Computed values

Within r2SCAN, the point defect P(O) in monoclinic molybdenum trichloride oxide (MoOCl3) [C2, No. 5] (substituted fraction x = 1/6) (remark: doubtful: it includes the strain energy of another functional's geometry) is found to have a ΔE_sub of 4.27 eV.